Calculated properties

SrRu2GeAs in I4mm, (100) surface, 8.5 Å film
functional: LDA
remark: doubtful: it includes the strain energy of another functional's geometry
surface energy: 1.79 J/m2

Ta3Ru2Al in P4/mmm, neutral Ta vacancy (next to 4 Al, 4 Ru and 4 Ta), 24-atom cell
functional: r2SCAN+D3(BJ)
density of states within about 0.4 eV of the Fermi level: 0.649 states/eV per atom